We ran ωB97X-D3(BJ) on gaseous SbBr3⁻ (doublet, anion of: antimony tribromide) and found that its shortest distance from the central antimony atom to a ligand bromine atom is 2.510 Å, its max. central atom-ligand distance d(Sb-Br) is 2.732 Å, its smallest angle subtended at antimony by two bonded bromine atoms is 91 ° and its largest bromine–antimony–bromine bond angle is 178 °.